crystal & symmetry & case & functional & remark & result \\
\hline
wurtzite gallium mononitride & No. 186 & Pt$_{i}$, charge +3, spin 1/2, about C1 symmetry, nucleus: Ga with 4 N at 1.89 to 1.99 Å and 1 Ga at 2.73 Å, 3.94 Å from the atom with the most spin & r2SCAN on HSE06 geometries & this charge is never the stable one; the sign means little, as η is near 1 & C$_{Q}$(⁶⁹Ga) -30.5 MHz \\
bixbyite diindium trioxide & - & Zn$_{In}$-F$_{i}$ associate, charge -1, spin 1/2, on the In site with 6 O at a mean 2.18 Å, about C1 symmetry, nucleus: F with 2 In at 2.13 to 2.15 Å and 1 O at 2.34 Å, part of the defect, 2.34 Å from the atom with the most spin & r2SCAN on HSE06 geometries & - & ∫(ρ↑ − ρ↓) dV over the atom's Voronoi cell 0.058 electrons \\
Ru(chd)(CO)3 adsorbed on Al-terminated RuAl(100) precovered with 22.3 Ru per nm² & - & 1.61 nm² cell, chd: 1,3-cyclohexadiene & optB88-vdW//rev-vdW-DF2 & the same calculation in rev-vdW-DF2 missed its lab check on clean surfaces; the surface itself rearranges; the layer rearranges into a higher form than its reference, and a lower one may exist; an adsorbate's ring lies on the surface, and has nearly left its metal; it may split as it lands; the search may have missed a lower arrangement of the layer & chemisorption or physisorption energy (negative if bound) -5.12 eV \\
amorphous multicomponent oxide with In, Ga and Zn cations in a mole ratio of 4:1:1 & - & O atom (bonded to 3 In and 1 Ga; 3.14 Å from the defect) at an O vacancy holding one H (charge +1; as H on metal; the missing O was bonded to 2 In and 1 Ga; nearest metals Ga at 1.7 Å, In at 2.4 Å, In at 2.6 Å, In at 3.3 Å and In at 3.6 Å) & r²SCAN & not checked against measurements; a learned potential made the glass; without the cell's charged background, about 0.2 eV higher per unit of positive charge; with the core hole its sign may differ & initial-state O 1s core-level binding energy shift relative to the O average in the defect-free film 0.44 eV; O 1s binding energy shift in the initial-state approximation, relative to the same atom without the defect 0.19 eV \\
zinc-doped Hf$_{0.5}$Zr$_{0.5}$O$_{2}$ in the polar Pca2_1 phase, Zn on 3.12% of cation sites with compensating V_O on 1.56% of O sites & - & in-plane cell vectors of the polar phase's (111) plane scaled by +2% biaxial strain, own orientation of lowest energy, one special quasi-random Zr$_{16}$Hf$_{15}$ZnO$_{63}$ cell & r2SCAN+rVV10 & - & ECN(O) 3.3; average bond length l$_{av}$ of O 2.143 angstrom \\
a single Pd adatom at a close-packed step of Au(100) & - & - & PBEsol & the same calculation in r2SCAN+rVV10 missed its lab check on metal adatoms & atomic adsorption energy at the ascending step edge, relative to the free atom (negative if bound) -3.967 eV \\
carbon & No. 194 & mode I cleavage on (11-20), graphite-like structure, interplanar spacing of 1.23 Å at the cut & optB88-vdW on rescaled r2SCAN+rVV10 geometries & not checked against measurements & unrelaxed work of separation (both surfaces combined) 12.08 J/m²; maximum of the rigid traction-separation curve, estimated at the opening of the r2SCAN+rVV10 maximum 109.1 GPa \\
amorphous Ga-Zn oxide (Ga:Zn = 2:1) & - & O atom (bonded to 3 Ga; 2.90 Å from the defect) at interstitial H (charge -1; as H on metal; nearest metals Ga at 1.5 Å, Ga at 2.5 Å, Ga at 2.8 Å, Ga at 3.0 Å and Ga at 3.1 Å) & HSE06 on r2SCAN geometries & such values missed their lab check; a learned potential made the glass; usually not the lowest form at this charge & nuclear quadrupole coupling constant C_Q of ¹⁷O 5.63 MHz \\
(2×1)-reconstructed Si$_{0.5}$Ge$_{0.5}$(100) surface with each dimer atom terminated by one hydrogen atom & - & etch step (*Ge)2(*SiH)Ge• + IF5(g) → (*Ge)2(*SiH)GeF + IF4(g) (the dangling bond taking F from IF5), 1.22 nm² supercell & HSE06-D3(BJ)//r2SCAN+rVV10 & this method missed its lab check on barriers; a barrierless path may exist; one random arrangement of the alloy; semilocal DFT tends to lower or remove radicals' barriers & E$_{act}$ (adsorbed reactants → TS) 0.26 eV; transition state energy E$_{TS}$ referenced to the free reactants -0.13 eV \\
Ru segregated to the coincidence interface between Rh(111) and N-terminated wurtzite AlN(000-1) & - & solute coverage 1 atom per 0.75 nm², 4:3 coincidence cell, 30° rotation, AlN strained -0.1% and -0.1% & PBEsol & the same calculation in r2SCAN missed its lab check; an idealized interface, with no sites tried inside the AlN; includes a transfer of charge that parted faces wouldn't have & Rice-Wang ΔW$_{sep}$ per solute, solute retained on the cleaved AlN surface (< 0 embrittling) 0.05 eV \\
monoclinic HfO2 & P21/c & Zr on Hf's site next to interstitial N, charge +2, spin 1/2, about C1 symmetry & DD-PBE0 on HSE06 geometries & - & N↑ − N↓ summed over all Hf atoms 0.02 electrons; N↑ − N↓ summed over all N atoms 0.67 electrons; N↑ − N↓ summed over all O atoms 0.32 electrons; N↑ − N↓ summed over all Zr atoms -0.01 electrons \\
CH$_{3}$CH(CH$_{3}$)OH* → CH$_{3}$C(CH$_{3}$)OH* + H* on Ru(0001) already carrying 2.0 × 10¹⁴ CH$_{2}$CHCHCH$_{2}$/cm² & - & 1.02 nm² surface supercell & harmonic transition-state theory on rev-vdW-DF2 & this method missed its lab check on clean surfaces' barriers; may be too fast, as any rise to the separated fragments isn't counted & log10 of the forward rate constant in s⁻¹ at 200 °C 3.9; log10 of the forward rate constant in s⁻¹ at 300 °C 5.3; log10 of the forward rate constant in s⁻¹ at 400 °C 6.4 \\
3C-carborundum & - & substitutional vanadium on the Si site, net magnetization 0 μB (q = +1), 1 μB (q = 0) & DD-r2SCAN & - & ΔQ (+1/0) 0.59 amu^½ Å; max. atomic displacement, +1/0 0.05 angstrom \\
α-cristobalite SiO$_{2}$(101) surface with a single-silanol density of 4.9 nm⁻² & - & reaction O-VCl3* + NH3 → O-VCl2(NH2)* + HCl (co-reactant's ligand exchange; following O-H* + VCl4 → O-VCl3* + HCl; the grafted V is bonded to one O and one OH of the surface), surface cell area 1.63 nm² & r2SCAN+rVV10 & - & V-N bond length of the newly formed bond in the product 1.80 angstrom; H-O bond length of the newly formed bond in the product 0.97 angstrom \\
a shorted capacitor of wurtzite Al0.67Sc0.33N (0001) between Pt(111) electrodes & - & 8 cation planes thick, ordered alloy with zigzag chains of the rarer cation, fcc Pt strained to fit the film, abrupt single-domain model, with Sc in place of all the outermost cations at its top interface, polarized toward the top interface & LDA on r2SCAN+rVV10 geometries & the same calculation in HSE06 missed its lab check; a band edge may be pinned at the Fermi level & electron SBH at the interface on the tail side of the polarization vector 1.60 eV; electron Schottky barrier height with polarization pointing toward the interface 2.59 eV; hole barrier height for polarization directed away from the interface 1.27 eV; Schottky barrier for holes Φ$_{Bp}$ (P toward the contact) 0.28 eV \\
β-gallium sesquioxide & No. 12 & C$_{O}$-Fe$_{Ga}$ associate, charge +1, spin 2, on the Ga site with 6 O at a mean 2.00 Å and the O site with 3 Ga at a mean 1.87 Å, about Cs symmetry, nucleus: Fe with 5 O at 1.93 to 2.10 Å and 1 C at 2.09 Å, part of the defect and with the most spin & HSE06 & may be spin-contaminated & ∫(ρ↑ − ρ↓) dV over the atom's Voronoi cell 4.020 electrons; site-projected net spin of s character (PAW sphere) 0.004 electrons; p-projected spin magnetization within the atom's PAW sphere 0.003 electrons; d-projected spin magnetization within the atom's PAW sphere 3.969 electrons \\